G0W0@r2SCAN (with r2SCAN's spin-orbit coupling added) predicts that tetragonal KAuO in I4/mmm has a smallest direct bandgap in single-shot GW (G₀W₀) with spin–orbit effects of 3.51 eV and a calculated G0W0+SOC direct–fundamental gap difference of 0.29 eV.

G0W0@r2SCAN (with r2SCAN's spin-orbit coupling added) gives ferroelectric lithium niobate in R3c a smallest direct bandgap in single-shot GW (G₀W₀) with spin–orbit effects of 5.41 eV and a calculated G0W0+SOC direct–fundamental gap difference of 0.08 eV.

G0W0@r2SCAN (with r2SCAN's spin-orbit coupling added) gives trigonal ZrGe$_{2}$O$_{6}$ in P-31m a smallest direct bandgap in single-shot GW (G₀W₀) with spin–orbit effects of 6.11 eV and a calculated G0W0+SOC direct–fundamental gap difference of 0.23 eV.

G0W0@r2SCAN (with r2SCAN's spin-orbit coupling added) predicts that trigonal ordered MgTe$_{0.8}$Se$_{0.2}$ in P3m1 has a smallest direct bandgap in single-shot GW (G₀W₀) with spin–orbit effects of 3.35 eV and a calculated G0W0+SOC direct–fundamental gap difference of 0.00 eV.

G0W0@r2SCAN (with r2SCAN's spin-orbit coupling added) gives tetragonal NaMgAs in P4/nmm a smallest direct bandgap in single-shot GW (G₀W₀) with spin–orbit effects of 2.27 eV and a calculated G0W0+SOC direct–fundamental gap difference of 0.00 eV.

G0W0@r2SCAN (with r2SCAN's spin-orbit coupling added) gives MgZnTi2O6 in R3 a smallest direct bandgap in single-shot GW (G₀W₀) with spin–orbit effects of 5.46 eV and a calculated G0W0+SOC direct–fundamental gap difference of 0.06 eV.

G0W0@r2SCAN (with r2SCAN's spin-orbit coupling added) predicts that HgIn2Se3 in C2/m has a smallest direct bandgap in single-shot GW (G₀W₀) with spin–orbit effects of 2.20 eV and a calculated G0W0+SOC direct–fundamental gap difference of 0.08 eV.

G0W0@r2SCAN (with r2SCAN's spin-orbit coupling added) gives ScSeS in P-1 a smallest direct bandgap in single-shot GW (G₀W₀) with spin–orbit effects of 2.16 eV and a calculated G0W0+SOC direct–fundamental gap difference of 0.01 eV.

G0W0@r2SCAN (with r2SCAN's spin-orbit coupling added) predicts that MgCdZn2S4 in I-42m has a smallest direct bandgap in single-shot GW (G₀W₀) with spin–orbit effects of 3.71 eV and a calculated G0W0+SOC direct–fundamental gap difference of 0.00 eV.

G0W0@r2SCAN predicts that triclinic Ca$_{4}$TiN$_{4}$ in P-1 has a smallest direct bandgap in single-shot GW (G₀W₀) with spin–orbit effects of 2.78 eV and a calculated G0W0+SOC direct–fundamental gap difference of 0.15 eV.

G0W0@r2SCAN (with r2SCAN's spin-orbit coupling added) predicts that hexagonal Y2O2S in P-3m1 has a smallest direct bandgap in single-shot GW (G₀W₀) with spin–orbit effects of 4.97 eV and a calculated G0W0+SOC direct–fundamental gap difference of 0.10 eV.

G0W0@r2SCAN (with r2SCAN's spin-orbit coupling added) gives Na2In2GeSe6 in Cc a smallest direct bandgap in single-shot GW (G₀W₀) with spin–orbit effects of 2.91 eV and a calculated G0W0+SOC direct–fundamental gap difference of 0.00 eV.

G0W0@r2SCAN (with r2SCAN's spin-orbit coupling added) gives tetragonal In$_{2}$GeTe in I-42d a smallest direct bandgap in single-shot GW (G₀W₀) with spin–orbit effects of 0.28 eV and a calculated G0W0+SOC direct–fundamental gap difference of 0.00 eV.

G0W0@r2SCAN (with r2SCAN's spin-orbit coupling added) gives monoclinic La$_{4}$N$_{2}$Se$_{3}$ in C2/c a smallest direct bandgap in single-shot GW (G₀W₀) with spin–orbit effects of 2.58 eV and a calculated G0W0+SOC direct–fundamental gap difference of 0.03 eV.

G0W0@r2SCAN (with r2SCAN's spin-orbit coupling added) predicts that α-tetraarsenic tetrasulfide has a smallest direct bandgap in single-shot GW (G₀W₀) with spin–orbit effects of 2.96 eV and a calculated G0W0+SOC direct–fundamental gap difference of 0.00 eV.

G0W0@r2SCAN predicts that MgP2 in Pna21 has a smallest direct bandgap in single-shot GW (G₀W₀) with spin–orbit effects of 2.56 eV and a calculated G0W0+SOC direct–fundamental gap difference of 0.26 eV.